* bare θ-TaN(0001), ending in Ta, surface Ta atom (bonded to 3 N and H, and to C of the adsorbate; level with the adsorbate-free surface's top heavy atom; one of 2 alike) beside reacted SiMe3Cl (split into C2H6Si (on Ta), CH3 (on Ta) and Cl (on Ta)), coverage 1.12 per nm²: r²SCAN on r²SCAN+rVV10 geometries (remark: the surface is metastable, as it has a lower form; other products may be lower) Bader charge on Ta in the ground state 1.05 e, atoms-in-molecules (AIM) charge on Ta with the core vacancy present and its charge counted 0.41 e, initial-state Ta 4f7/2 CLS range over like atoms (max − min) 0.06 eV